Calculated properties

Compound  Case  Functional  Remark  Binding energy (positive if bound) relative to a free H atom and a free F atom (charge +2 before and after) [eV]  Binding energy (positive if bound) relative to a free H atom and a free F atom (Fermi level at the VBM of amorphous InGa3Zn2O8) [eV]  Binding energy (positive if bound) relative to a free H atom and a free F atom (Fermi level at mid-gap of amorphous InGa3Zn2O8) [eV]  Binding energy (positive if bound) relative to a free H atom and a free F atom (Fermi level at the CBM of amorphous InGa3Zn2O8) [eV]
O vacancy plus added H and F near the interface between amorphous HfO2 and the amorphous InGa3Zn2O8 beneath it  depth in a-InGa3Zn2O8 = 0.7 Å, relative to interface 1  HSE06  one site in one model; a nearby site is lower; a lower state of another sort isn't counted; a lower structure may be missing; not checked against measurements  7.08  7.08  7.08  7.08